First-principles data

Task: estimate the DFT (PBEsol) result for aluminium (Al) (space group Fm-3m) (relaxed [111] tensile loading at a fixed hydrostatic pressure of 8 GPa, with the pressurized crystal as the stress and strain reference) (remark: past the first instability in r2SCAN).
Answer: true tensile stress (at 17.5% tensile strain) 16.1 GPa

Task: estimate the RPBE result for an ordered substitutional alloy with Ge occupying 1/16 of the Cu sites in copper (Cu) (space group Fm-3m) (neutral Cu<sub>15</sub>Ge cell of space group Im-3m, uniaxial tension along [110], other stress components relaxed).
Answer: true tensile stress (at 8.8% tensile strain) 3.92 GPa and true tensile stress (at 10% tensile strain) 3.52 GPa

Task: estimate the RPBE result for dititanium nitride (Ti<sub>2</sub>N) (space group P4<sub>2</sub>/mnm) (anti-rutile-type structure, in tension along [001], other stresses relaxed).
Answer: true tensile stress (at 1% tensile strain) 3.56 GPa, true tensile stress (at 2.5% tensile strain) 8.49 GPa, true tensile stress (at 5% tensile strain) 15.5 GPa, true tensile stress (at 7.5% tensile strain) 21.0 GPa, true tensile stress (at 10% tensile strain) 25.2 GPa and true tensile stress (at 12.5% tensile strain) 28.6 GPa

Task: estimate the DFT (PBEsol) result for gallium(III) antimonide (GaSb) (space group F-43m) (under [211] uniaxial tensile stress).
Answer: true tensile stress (at 15% tensile strain) 8.81 GPa, true tensile stress (at 17.5% tensile strain) 9.40 GPa, true tensile stress (at 20% tensile strain) 9.57 GPa, true tensile stress (at 22.5% tensile strain) 9.48 GPa and true tensile stress (at 25% tensile strain) 9.08 GPa